TiN(111), with a full layer of NH in the places of the next N, reaction N-TiI3* + NH3 → N-TiI2(NH2)* + HI (co-reactant's ligand exchange; following N-H* + TiI4 → N-TiI3* + HI; the grafted Ti is bonded to one N and two NH of the surface), 0.93 nm² cell by rev-vdW-DF2//r²SCAN+rVV10 (remark: not checked against measurements; the reference surface isn't in its lowest form) => adsorption energy of the reactant before it reacts (negative values mean binding) -0.73 eV, ΔE$_{rxn}$ from the separated reactants to the separated products 1.22 eV, reaction energy for the lowest-energy site found, between separated reactants and separated products 0.84 eV, energy change from separated reactants to products still adsorbed on the surface 0.96 eV, desorption energy of the gaseous product 0.26 eV
interstitial hydrogen near the interface between SiO$_{2}$ and Si(001), 2.7 Å into the amorphous SiO2 from interface 1, bonded to 1 O at charge +1, bonded to 1 Si at charge -1 by HSE (remark: one site in one model; a metastable level; this method missed its lab check) => (0/-1) charge transition level above the Si VBM 0.54 eV, E$_{C}$ − E$_{t}$ (0/-1, Si) 0.59 eV, E(0/-1) − E$_{V}$, with E$_{V}$ of amorphous SiO$_{2}$ 4.18 eV, trap depth below the conduction band of amorphous SiO$_{2}$, 0/-1 transition 3.29 eV
O vacancy in the interfacial region between an amorphous Al$_{2}$O$_{3}$ film and the ZnO(11-20) substrate, 3.5 Å into the amorphous Al2O3 from interface 2, at a site bonded to 3 Al by r²SCAN (remark: one site in one model; one charge is only metastable; a nearby site is lower; a lower state of another sort isn't counted; not converged with the cell's size; a lower structure may be missing; the same calculation in HSE06 missed its lab check) => defect transition level (+2/+1) above E$_{V}$ of ZnO 2.02 eV
gas-phase dissociative ionization e⁻ + VHEt3 → VHEt2⁺ (rearranged) + C2H5 + 2 e⁻ by B2GP-PLYP-D3(BJ)//ωB97X-D3(BJ) (remark: not checked against measurements; a ground state's spin is unsure) => thermochemical onset at 0 K 8.49 eV
gas-phase ion-pair formation e⁻ + CoCp(C2Me2)(CO) → CoCp(CO)⁻ + MeC≡CMe⁺ + e⁻, C2Me2: 2-butyne by B2GP-PLYP-D3(BJ)//ωB97X-D3(BJ) (remark: not checked against measurements; the double hybrid and the other functionals disagree) => thermochemical onset at 0 K 10.86 eV
clean W(110), surface W atom (bonded to 10 W, and to F of the adsorbate; level with the adsorbate-free surface's top heavy atom; one of 2 alike) beside reacted CF2 (split into CF (on W) and F (on W)), coverage 0.88 per nm² by r²SCAN ΔSCF on r²SCAN+rVV10 geometries (remark: its lab check passed, but had no case like this; other products may be lower) => binding energy of the W 4f7/2 photoemission line (zero at the Fermi level, calibrated using one measured line) 31.37 eV, tungsten 4f7/2 core-electron binding energy shift (ΔCEBE) from the same level in the substrate -0.02 eV, initial-state contribution to the substrate-referenced tungsten 4f7/2 binding-energy shift 0.14 eV, final-state contribution to the W 4f7/2 core-level shift relative to the substrate peak -0.16 eV
slab of Pca2_1 Hf$_{0.5}$Zr$_{0.5}$O$_{2}$(111) in contact on both sides with the (111) surface of short-circuited platinum electrodes, 6 cation planes thick, ordered alloy, fcc Pt strained to fit the film, abrupt single-domain model, polarization counted from cubic fluorite, with Nb in place of all the outermost cations and 1/2 O added for each outermost cation at its top interface, at the top electrode by r²SCAN+rVV10 (remark: this method missed its lab check; an electrode reconstructed; rough, as the potential in the film isn't linear; includes any change in the interface's bonding) => electron barrier with polarization pointing away from the electrode minus that with it pointing toward the electrode -0.04 eV, effective screening length -0.005 angstrom
gaseous TiC20H40O5, the monomer of Ti2(thd)2(OiPr)6, from the crystal with space group P-1, 1 formula unit per primitive cell, hypothetical packing copied from the Hf analogue, an ordered model of a disordered crystal by rev-vdW-DF2 => magnitude of the molecular dipole 3.26 D, lowest harmonic vibrational frequency 11 cm-1
amorphous SiOₓ with x = 1.75 (modelled as Si40O70), one N2 molecule, at one cell's bottleneck, in a ring of 7 Si and 7 O atoms, centred 1.96 Å from the nearest atom of the undisturbed glass, closest contact N to O 2.54 Å by rev-vdW-DF2 on r²SCAN+rVV10 geometries (remark: not checked against measurements; the glass is a bond-switching model) => gas permeation barrier, taken as the maximum insertion energy along the easiest path through the glass with respect to the free gas 1.07 eV, migration energy E$_{m}$ (deepest site to the peak of the lowest-barrier path across the glass) 1.39 eV
solid Ta(iPr-amd)(C5Me5)(NtBu), molecular crystal, space group P212121, 4 formula units per primitive cell by r²SCAN-D4//rev-vdW-DF2 (remark: the same calculation in rev-vdW-DF2 missed its lab check on differences between like compounds) => E$_{sub}$ (no ZPE or thermal corrections) 112.5 kJ mol⁻¹, estimated sublimation enthalpy ΔH$_{sub}$ at 298 K (static ΔE$_{sub}$ − 2RT) 107.5 kJ mol⁻¹, D4 London dispersion contribution to the sublimation energy (no vibrations) 80.3 kJ mol⁻¹
4H-SiC [P63mc], C on Si's site next to a vacancy of Si, 4H polytype, charge -2, Cs symmetry by PBEsol at r²SCAN's lattice (remark: the ground state's spin is unsure; further local modes may be missing) => length of the defect's shortest C-C bond 1.559 angstrom
gas-phase ligand-exchange reaction RhHCl$_{2}$ + SiH$_{4}$ → RhH$_{2}$Cl + SiH$_{3}$Cl by CCSD(T)//ωB97X-D3(BJ) (remark: not checked against measurements; a large T1 diagnostic; its basis overbinds saddles with such heavy atoms, so the barrier is probably too low) => ΔH‡(298 K) relative to separated reactants on the triplet surface 64.0 kJ mol⁻¹
m-ZrO$_{2}$, fluorine incorporated on the oxygen sublattice neighboring carbon incorporated on the oxygen sublattice, charge 0, spin 1/2, on the O site with 4 Zr at a mean 2.21 Å and the O site with 3 Zr at a mean 2.09 Å, about C1 symmetry by r²SCAN on HSE06 geometries (remark: this charge is never the stable one) => total spin population on the C atoms 0.67 electrons, total spin population on the F atoms 0.00 electrons, total spin population on the O atoms 0.19 electrons, total spin population on the Zr atoms 0.14 electrons
wet-etch step in which aqueous OH⁻ breaks the Al-N bond of the AlN cluster model Al(OH)F(H$_{2}$O)-NHAl(OH)$_{2}$(H$_{2}$O), 3 further explicit waters, etchant at 1 mol/L, hydrolysis by PBE0-D3(BJ)/SMD//B3LYP-D4 (remark: this method missed its lab check; includes the metal's uptake of water; the metal may hold too few waters; forms with a further bridge, which can be much lower, were left out) => relative Gibbs energy of the pre-reactive complex (25 °C, separated reactants as zero) -57.7 kJ mol⁻¹, free energy barrier to Al–N bond breaking measured from the isolated reactants at 25 °C -8.6 kJ mol⁻¹, ΔG$_{PC}$ relative to isolated reactants (T = 25 °C) -88.5 kJ mol⁻¹
monoclinic HfO$_{2}$ [P2$_{1}$/c], oxygen vacancy neighboring sulfur incorporated on the oxygen sublattice, in its lowest form at each charge by r²SCAN (remark: not checked against measurements) => minimum principal component of the elastic dipole tensor for q = 0 (positive = expansive) -4.4 eV, middle principal value of the elastic dipole tensor P$_{ij}$ at q = 0 (positive = expands the crystal) 4.1 eV, highest principal component of the elastic dipole tensor, P$_{max}$ (charge state 0, positive for expansion of the host) 20.5 eV
chlorinated rutile TiO2(110), with 2.6 terminal Cl and 2.6 bridging Cl per nm², surface Ti atom (bonded to 5 O, and to O of the adsorbate; 2.6 Å below the adsorbate-free surface's top heavy atom) beside intact adsorbed MeOH, coverage 0.87 per nm² by PBEsol ΔSCF on r²SCAN+rVV10 geometries (remark: its lab check passed, but had no case like this; its calibration, in a metal, may not carry over; less sure, as electrons probably drifted into a level that the hole pulls down; less sure for a transition metal in a compound) => binding energy E$_{b}$ of the titanium 2p3/2 level with respect to the vacuum level of the surface without adsorbates (calibrated to one measured line) 463.89 eV